Calculated properties

Q: What does HSE06 on r2SCAN geometries give for an In atom (neighbours O at 2.03, 2.16, 2.21 and 2.24 Å; nearest metal In at 3.03 Å; 2.46 Å from the defect) at an O vacancy (charge +1; the missing O was bonded to 2 In and 2 Zn; nearest metals In at 2.2 Å, Zn at 2.4 Å, In at 2.5 Å, Zn at 2.6 Å and Ga at 3.7 Å) in low-density amorphous InGaZnO₄ (5.24 g/cm³) (remark: not checked against measurements; a learned potential made the glass; this method's Ga and In couplings were 30 to 70% too small in two measured radicals; the isotropic part lacks core polarization; this form is never the stable one in HSE06)?
A: The isotropic ¹¹⁵In hyperfine coupling is 1874 MHz, the principal ¹¹⁵In hyperfine value (smallest in size) is 1825 MHz, the principal ¹¹⁵In hyperfine value (middle in size) is 1830 MHz and the principal ¹¹⁵In hyperfine value (largest in size) is 1965 MHz.